HSEsol predicts that tetragonal InSrBa₂O (P4/mmm) has a bulk modulus B of 38 GPa.
r²SCAN predicts that trigonal PtCo₂PdGe₂ (P3m1) has a bulk modulus B of 158 GPa.
SevenNet-0 (machine-learned potential) gives orthorhombic Sn₃Cu₆AgNi₂ (Imm2) a bulk modulus B of 126 GPa.
PBEsol predicts that trigonal ZrPb₂O₆ (P3̄m1) has a bulk modulus B of 156 GPa.
SevenNet-l3i5 (machine-learned potential) predicts that monoclinic Ti₃LuC₃ (Cc) has a bulk modulus B of 166 GPa.
PBEsol gives Nb3Ru5Ir4 (Pmmm) (on the lattice of Nb3Ru5Co4) a bulk modulus B of 481 GPa.
r²SCAN predicts that tetragonal Zn₄CoMn₅ (P4/mmm) has a bulk modulus B of 102 GPa.
PET-OMat-S (machine-learned potential) predicts that cubic AlMo₃ (Fm3̄m) has a bulk modulus B of 213 GPa.
r²SCAN predicts that rhombohedral TiCaCl₆ (R3̄) has a bulk modulus B of 21 GPa.
SevenNet-0 (machine-learned potential) predicts that trigonal GaB₂NSb₂ (P3m1) has a bulk modulus B of 73 GPa.
PBEsol predicts that Nb4Ag (I4/m) has a bulk modulus B of 166 GPa.
PBEsol gives monoclinic ordered Ga₀.₅Al₀.₅P₀.₂₅Sb₀.₇₅ (C2) a bulk modulus B of 60 GPa.
SevenNet-0 (machine-learned potential) predicts that tetragonal Fe₄LaCaSi₄ (P4/mmm) (same cell size and shape as CaLaFe₄Ge₄) has a bulk modulus B of 44 GPa.
r²SCAN gives hexagonal GaAgZr (P6̄2m) a bulk modulus B of 121 GPa.
r²SCAN gives rhombohedral V₂TaN₃ (R32) a bulk modulus B of 351 GPa.
r²SCAN predicts that trigonal BaTeWO₆ (P3) has a bulk modulus B of 48 GPa.